Simulation summary

## bare m-HfO2(001) surface, surface Hf atom (bonded to 4 O, and to 2 Cl of the adsorbate; 0.8 Å below the adsorbate-free surface's top heavy atom) beside intact adsorbed ZrCl4, areal coverage of 0.95 per square nanometer
r²SCAN ΔSCF on r²SCAN+rVV10 geometries results
remark: its lab check passed, but had no case like this; the surface is metastable, as it has a lower form; partly dissociated, with a bond stretched by over 18%; its calibration, in a metal, may not carry over; a bond of the surface opens; less sure for a transition metal in a compound
Hf 4f7/2 BE (vs. E_vac of the adsorbate-free surface, one-point calibration to experiment): 22.41 eV